Simulation summary

Calculations on Cu₄ZnAl (space group #12) (+0.75% biaxial strain in the (100) plane) with r2SCAN meta-GGA (remark: doubtful: it relaxed to a cell whose proportions differ from the given one's by over 8%) yield a theoretical VBM–CBM gap of 0.00 eV.
Calculations on GaAl₂P₃ (space group #44) with HLE17 yield a theoretical VBM–CBM gap of 2.76 eV.
With MS0, we obtain for Cu₃AuAl₄ (space group #123) (on the lattice of Rh3AuAl4) a theoretical VBM–CBM gap of 0.00 eV.
Calculations on MgZn₃Se₃Te (space group #25) with DFT-LDA yield a theoretical VBM–CBM gap of 1.16 eV.